First-principles data

Crystal & Case & Functional & Remark & Shortest bond length Hf-O [Å] & Longest bond length Hf-O [Å] & Bond length Hf-F [Å] & Bond length Hf-Cl (to the adsorbate) [Å] \\
\hline
F-terminated amorphous HfO$_{2}$ (6.7 F nm⁻²) & surface Hf atom (bonded to 5 O and F, and to Cl of the adsorbate; 3.4 Å below the adsorbate-free surface's top heavy atom) beside intact adsorbed AlCl3, surface coverage 0.84 nm⁻² & r2SCAN+rVV10 & one small patch, and a learned potential made the glass; the surface is metastable, as it has a lower form & 1.96 & 2.38 & 2.24 & 2.78 \\